Computed values

[PBEsol + Boltzmann transport] CaCu5-type YCu5 (remark: the same calculation in r2SCAN missed its lab check): phonon-limited electron mean free path at 295 K along the a axis, calculated as ρλ divided by the phonon-limited resistivity = 9.85 nm, electron mean free path in the c direction at 295 K, as the ρλ product over the electron-phonon resistivity = 10.2 nm, current-weighted electron MFP along a at 295 K = 10.6 nm, current-weighted average electronic mean free path in the c direction at 295 K = 10.9 nm
[r2SCAN ΔSCF on r2SCAN+rVV10 geometries] α-cristobalite SiO2(101) slab with single (Q3) silanols at a coverage of 4.9 nm⁻², C atom (in C4H12NO3Si; bonded to 3 H and N; one of 2 alike) of the adsorbed product of the step O-SiMe2(NMe2)* + O3 → O-SiMe(NMe2)(CH2-OOOH)* (earlier: SiMe2(NMe2)2 binds at O-H and loses NMe2 as HNMe2), surface coverage 0.61 nm⁻² (remark: not checked against measurements; the product may have lower forms): C 1s binding energy shift relative to C bonded to 3 H and one N in gas-phase SiMe2(NMe2)2 = 0.19 eV, initial-state C 1s binding-energy shift vs. C bound to 3 H and N in gas-phase bis(dimethylamino)dimethylsilane = 0.82 eV, final-state contribution to the C 1s binding-energy shift relative to C bonded to 3 H and N in gas-phase SiMe2(NMe2)2 = -0.63 eV
[RPBE//rev-vdW-DF2] the reaction cyclo[CH2CH2CH2CHCH]* → cyclo[CH2CH2CHCHCH]* + H* on Mo/Si-terminated tetragonal MoSi2(110): ETS − E(gas-phase reactant) = 0.87 eV
[transition-state theory on RPBE with r2SCAN+rVV10's prefactor] single Mo atom adsorbed on a pseudomorphic Zn bilayer on Cu(111) (remark: not checked against measurements; the adatom is metastable, as it's lower once it enters or rearranges the surface; functionals disagree on its spin; the added element's arrangement is assumed): jump rate per path along the easiest diffusion direction at 25 °C = 18000 s⁻¹, jump rate per path along the easiest diffusion direction at 100 °C = 990000 s⁻¹, jump rate per path along the easiest diffusion direction at 250 °C = 9.9e+07 s⁻¹, jump rate per path along the easiest diffusion direction at 400 °C = 1.3e+09 s⁻¹
[r2SCAN-D4//ωB97X-D3(BJ)] dissociative electron attachment to gas-phase FeCl2(CO)2 yielding Cl⁻ and FeCl(CO)2 (remark: not checked against measurements; a ground state's spin is unsure): reaction threshold energy from thermochemistry at 0 K = -0.47 eV
[r2SCAN+rVV10 on rescaled r2SCAN geometries] cubic RuAl (Pm-3m), oxygen trapped by the ruthenium vacancy, O adjacent to 2 Al and 3 Ru (remark: not checked against measurements): vacancy trapping energy of interstitial oxygen neglecting zero-point energy (positive when trapping is favorable) = 0.97 eV, O–vacancy binding energy (relative to interstitial O, positive for attraction, with r2SCAN ZPE correction) = 0.97 eV
[ωB97X-D3(BJ)] gaseous Nb(O)Me2⁻, triplet, anion of: dimethyloxoniobium (remark: a ground state's spin is unsure): d(Nb–O) = 1.735 Å, Nb(center)–C(ligand) distance = 2.276 Å, C–Nb–C valence angle = 119 degrees, θ_C-Nb-O = 120 degrees
[LAK on r2SCAN geometries] non-crystalline In-Zn oxide of metal composition In:Zn = 1:1, O atom (bonded to 4 In at 2.17 to 2.32 Å), non-defective cell, melt-quench realization 2 (remark: such values missed their lab check; a learned potential made the glass): oxygen-17 quadrupolar coupling C_Q = -0.73 MHz
[HSE06 on r2SCAN geometries] amorphous InGaZnO4 of low density (5.53 g/cm³), O atom (bonded to 1 Ga and 3 Zn at 1.91 to 2.19 Å), defect-free, quenched sample 5 (remark: such values missed their lab check; a learned potential made the glass): oxygen-17 quadrupolar coupling C_Q = 4.36 MHz
[harmonic transition-state theory on r2SCAN+rVV10//rev-vdW-DF2] reaction AlCpCl* → Al(Cp)* + Cl* on Al/Ir-terminated IrAl(110) (remark: the same calculation in rev-vdW-DF2 missed its lab check on barriers): log10 of the rate constant of the forward reaction in s⁻¹ at 200 °C = -0.9, log10 of the rate constant of the forward reaction in s⁻¹ at 300 °C = 1.8, log10 of the rate constant of the forward reaction in s⁻¹ at 400 °C = 3.7, log10(k_rev/s⁻¹) at 300 °C, per site at unit coverages = 8.2
[LAK on r2SCAN geometries] amorphous In-Ga-Zn oxide (In:Ga:Zn = 1:3:2), In atom (bonded to 6 O at 2.08 to 2.25 Å), defect-free, quenched sample 7 (remark: such values missed their lab check, which had only other elements; a learned potential made the glass): nuclear quadrupole interaction constant C_Q(¹¹⁵In) = 188 MHz
[LDA on r2SCAN+rVV10 geometries] isolated slab of 6 cation layers cut parallel to the (-201) plane of β-Ga2O3 (space group C2/m), hkl for a 12.2 × 3.0 × 5.8 Å cell, 2×1 in-plane cell, +1 H2O per face per 45 Å² (remark: the same calculation in r2SCAN+rVV10 missed its lab check): specific surface energy (mean of both faces, relative to the crystal and free H2O at 0 K) = 0.51 J/m2, energy of adsorption on the initially bare film, per H2O (negative when energetically favoured) = -1.569 eV
[scalar-relativistic r2SCAN] germanium–silver neutral-atom pair in isolation, head-on impact, CM-frame energies, lowest electronic state obtained (remark: not checked against measurements): minimum interatomic separation R_min in a collision at 1 eV = 1.858 Å, minimum interatomic separation R_min in a collision at 3 eV = 1.758 Å, minimum interatomic separation R_min in a collision at 10 eV = 1.576 Å, minimum interatomic separation R_min in a collision at 30 eV = 1.359 Å, minimum interatomic separation R_min in a collision at 100 eV = 1.109 Å, minimum interatomic separation R_min in a collision at 300 eV = 0.877 Å
[ωB97M-V/SMD//B3LYP-D4] third transition state in the aqueous cleavage of the Al-N bond of Al(OH)2(H2O)-NHAl(OH)2(H2O) (a cluster model of AlN) by H2O2 (keeping its O-O bond), 3 further explicit waters, etchant at 1 mol/L, a path on which the metal first binds the new group; at this point: Al-N breaks and H transfer: Wiberg bond index of the Al–N bond to the leaving group = 0.10, intrinsic atomic orbital (IAO) charge on the Al center = 1.51 e, net atomic charge of the leaving N from IAO population analysis = -1.08 e
[ωB97M-V/C-PCM//B3LYP-D4] Si(OH)3-OGe(OH)3 + H2O (aqueous Si–O cleavage, SiGe oxide cluster model), +3 explicit H2O, pure H2O, associative (remark: this method missed its lab check; in ωB97M-V/SMD it lies below a neighboring minimum, so is no barrier from that side): Gibbs free energy of the first transition state (Si-O bond formation) relative to the separated reactants at 25 °C = 49.6 kJ/mol, Gibbs free energy change at 25 °C from the isolated reactants to the third transition state (transfer of hydrogen) = 65.9 kJ/mol, relative Gibbs energy of TS4 (Si-O bond breaking, 25 °C, separated reactants set to zero) = 57.7 kJ/mol
[DD-PBE0] interstitial fluorine in amorphous indium gallium zinc oxide (In:Ga:Zn = 2:1:1), at a site where it rests at charge -1 as a fluoride ion, with F bonded to In at 2.15 Å, Zn at 2.19 Å, Ga at 2.28 Å, In at 2.61 Å, Fermi level at the conduction band minimum, against ½F2 (remark: a learned potential made the glass; not checked against measurements; one site in one model): energy of formation for charge state -1 = -3.49 eV